r2SCAN+rVV10 run on La2Rh3Co2B4 (space group Fmmm, orthorhombic), neutral lanthanum vacancy, 33-atom supercell finished: electronic density of states near the Fermi level (within about 0.4 eV) = 0.284 states/eV per atom
vdW-DF-cx run on V4MnAl (space group P4/mmm, tetragonal), titanium incorporated on the vanadium sublattice (next to 4 Al, 1 Mn and 9 V), sublattice concentration 1/16 finished: electronic density of states near the Fermi level (within about 0.4 eV) = 1.067 states/eV per atom
r²SCAN run on AgS2 (space group Pa-3, cubic), neutral sulfur vacancy, 24-atom supercell finished: electronic density of states near the Fermi level (within about 0.4 eV) = 0.466 states/eV per atom
rev-vdW-DF2 run on NbRhCo4 (space group F-43m, cubic) finished: electronic density of states near the Fermi level (within about 0.4 eV) = 1.393 states/eV per atom, spin polarization near the Fermi level = -49.81 %, maximum local spin moment = 1.300 μB
HSE run on Ag3As2O8 (space group P-1, triclinic), neutral silver vacancy (5-fold site), 26-atom supercell finished: electronic density of states near the Fermi level (within about 0.4 eV) = 0.185 states/eV per atom
r2SCAN+SOC run on Sc4PdNi2Cu (space group R-3m, rhombohedral) finished: electronic density of states near the Fermi level (within about 0.4 eV) = 0.646 states/eV per atom
r2SCAN+rVV10 run on TiCuAl (space group Amm2) finished: electronic density of states near the Fermi level (within about 0.4 eV) = 0.513 states/eV per atom, spin polarization near the Fermi level = -3.25 %, maximum local spin moment = 1.194 μB
HSE run on ZnSn2 (space group Fm-3m, cubic), neutral tin self-interstitial, 24-atom supercell (remark: doubtful) finished: electronic density of states near the Fermi level (within about 0.4 eV) = 0.421 states/eV per atom
r²SCAN run on Ni4AgCu4Sn3 (space group Cm, monoclinic) finished: electronic density of states near the Fermi level (within about 0.4 eV) = 0.473 states/eV per atom
r2SCAN+SOC run on Sr2Pd4CuGe3 (space group P-4m2, tetragonal) finished: electronic density of states near the Fermi level (within about 0.4 eV) = 0.504 states/eV per atom
HSE run on Ni3ZnSi2 (space group P6/mmm) finished: electronic density of states near the Fermi level (within about 0.4 eV) = 0.318 states/eV per atom
HSEsol run on CsCl-type RuSi (space group Pm-3m), Sc substituting for Ru, 1 in 16 finished: electronic density of states near the Fermi level (within about 0.4 eV) = 0.215 states/eV per atom
r²SCAN run on MnPt3Ni8 (space group P2/m, monoclinic), neutral nickel vacancy (site 5 of 5), 24-atom supercell finished: electronic density of states near the Fermi level (within about 0.4 eV) = 0.978 states/eV per atom, spin polarization near the Fermi level = -60.66 %, net spin magnetisation per cell = 21.82 μB, maximum local spin moment = 3.890 μB
r2SCAN+SOC run on ZrW2MoS8 (space group Cm, monoclinic), neutral tungsten vacancy, 24-atom supercell (remark: doubtful: the average over energy may be far from the value at the Fermi level itself, and can even change the other way) finished: electronic density of states near the Fermi level (within about 0.4 eV) = 0.390 states/eV per atom
r2SCAN+rVV10+SOC run on YAu2GaAl (space group P4/nmm, tetragonal), neutral yttrium vacancy, 30-atom supercell finished: electronic density of states near the Fermi level (within about 0.4 eV) = 0.413 states/eV per atom
HSE run on SrNiCu2Ga4 (space group R-3m), Pd substituting for Ni, 1 in 4 finished: electronic density of states near the Fermi level (within about 0.4 eV) = 0.281 states/eV per atom
HSE run on L12 NbRh3, tantalum incorporated on the rhodium sublattice, 8.33% Ta-doped finished: electronic density of states near the Fermi level (within about 0.4 eV) = 0.481 states/eV per atom
r²SCAN run on La2Cr2C3 (space group C2/m, monoclinic) finished: electronic density of states near the Fermi level (within about 0.4 eV) = 0.642 states/eV per atom
GGA-PBEsol run on Hf3ZrCN2 (space group R3m, rhombohedral), oxygen incorporated on the nitrogen sublattice (next to 6 Hf), sublattice concentration 1/8 finished: electronic density of states near the Fermi level (within about 0.4 eV) = 0.460 states/eV per atom
GGA-PBEsol run on Sr2RuAlO6 (space group Fm-3m) (remark: not the ground state; doubtful: the moment doesn't fit the electron count, so bands are partly filled on this k-mesh) finished: electronic density of states near the Fermi level (within about 0.4 eV) = 0.306 states/eV per atom, spin polarization near the Fermi level = 2.56 %, maximum local spin moment = 1.562 μB
HSE run on Sc2Zn3Al (space group P6_3/mmc, hexagonal) finished: electronic density of states near the Fermi level (within about 0.4 eV) = 0.563 states/eV per atom
r2SCAN+SOC run on PtSnTe (space group Pca2_1, orthorhombic), neutral platinum on the tellurium site, 24-atom supercell (remark: doubtful: the average over energy may be far from the value at the Fermi level itself, and can even change the other way) finished: electronic density of states near the Fermi level (within about 0.4 eV) = 0.165 states/eV per atom
rev-vdW-DF2 run on Zr2TiSe3Te3 (space group Cm, monoclinic) finished: electronic density of states near the Fermi level (within about 0.4 eV) = 0.364 states/eV per atom
optB88-vdW run on NbW2C3 (space group P-6m2, hexagonal), sulfur incorporated on the carbon sublattice (next to 6 W), sublattice concentration 1/12 finished: electronic density of states near the Fermi level (within about 0.4 eV) = 0.323 states/eV per atom
DFT-LDA run on La4Cu3Bi8 (space group P-4m2, tetragonal), neutral copper vacancy (site 2 of 3), 30-atom supercell finished: electronic density of states near the Fermi level (within about 0.4 eV) = 0.429 states/eV per atom
r²SCAN run on SbTe5 (space group P2/m) finished: electronic density of states near the Fermi level (within about 0.4 eV) = 0.415 states/eV per atom
HSE run on CoZnO2 (space group Pc, monoclinic), neutral cobalt on the zinc site, 32-atom supercell finished: electronic density of states near the Fermi level (within about 0.4 eV) = 0.000 states/eV per atom, net spin magnetisation per cell = 3 μB, maximum local spin moment = 2.449 μB
optB86b-vdW run on BaRh2P2 (space group I4/mmm, tetragonal) finished: electronic density of states near the Fermi level (within about 0.4 eV) = 0.680 states/eV per atom
AM05 run on Ge2SiC (space group R3m, rhombohedral), sulfur incorporated on the carbon sublattice, 25% S-doped finished: electronic density of states near the Fermi level (within about 0.4 eV) = 0.190 states/eV per atom
HISS run on Ru3Rh (space group P-6m2, hexagonal), cobalt incorporated on the rhodium sublattice (site 2 of 2), 11.1% Co-doped finished: electronic density of states near the Fermi level (within about 0.4 eV) = 0.593 states/eV per atom, spin polarization near the Fermi level = 1.13 %, maximum local spin moment = 2.463 μB
HSE run on TaCuGaAl (space group Pmmm), neutral Ta vacancy, 32-atom cell finished: electronic density of states near the Fermi level (within about 0.4 eV) = 0.205 states/eV per atom
HSE06+D3(BJ) run on Nb2Sn2S7Se (space group P3m1, trigonal) finished: electronic density of states near the Fermi level (within about 0.4 eV) = 0.280 states/eV per atom